{"compound": "a free-standing (001) film of 12 cation layers cut from polar orthorhombic (Pca21) ZrO2", "system": "polar axis c, with 2 H2O taken up on each face and 1 × (H⁺ taken off on the positive face and H⁺ added on the negative face) per 27 Å² cell", "method": "r2SCAN+rVV10", "remark": "not checked against measurements", "change from the bulk in the spacing between cation layers 1 and 2 (counted from the polarization's positive face) [%]": -0.2, "change from the bulk in the spacing between cation layers 2 and 3 (counted from the polarization's positive face) [%]": -0.5, "change from the bulk in the spacing between cation layers 3 and 4 (counted from the polarization's positive face) [%]": -0.1, "change from the bulk in the spacing between cation layers 4 and 5 (counted from the polarization's positive face) [%]": -0.2, "change from the bulk in the spacing between cation layers 5 and 6 (counted from the polarization's positive face) [%]": -0.1, "change from the bulk in the spacing between cation layers 6 and 7 (counted from the polarization's positive face) [%]": -0.1}
{"compound": "isolated GaN(10-10) slab of 6 cation planes built from the P6_3mc wurtzite phase", "system": "in-plane lattice relaxed, with areas as cut, bare", "method": "r2SCAN+rVV10", "remark": "this method missed its lab check", "change from the bulk in the spacing between cation layers 1 and 2 (counted from the surface, mean of both faces) [%]": -3.1, "change from the bulk in the spacing between cation layers 2 and 3 (counted from the surface, mean of both faces) [%]": -0.9, "change from the bulk in the spacing between cation layers 3 and 4 (counted from the surface, mean of both faces) [%]": -0.6}
{"compound": "a free-standing (-111) film of 5 cation layers cut from monoclinic (P21/c) Hf0.5Zr0.5O2", "system": "Hf and Zr in alternate planes, bare", "method": "r2SCAN+rVV10", "remark": "this method missed its lab check", "change from the bulk in the spacing between cation layers 1 and 2 (counted from the surface, mean of both faces) [%]": 0.5, "change from the bulk in the spacing between cation layers 2 and 3 (counted from the surface, mean of both faces) [%]": 0.2}
{"compound": "a free-standing (111) film of 5 cation layers cut from non-polar orthorhombic (Pbcn) HfO2", "system": "indexed on a 4.9 × 5.7 × 5.2 Å cell, at +3% biaxial strain, bare", "method": "r2SCAN+rVV10", "remark": "this method missed its lab check", "change from the bulk in the spacing between cation layers 1 and 2 (counted from the surface, mean of both faces) [%]": 0.2, "change from the bulk in the spacing between cation layers 2 and 3 (counted from the surface, mean of both faces) [%]": 0.3}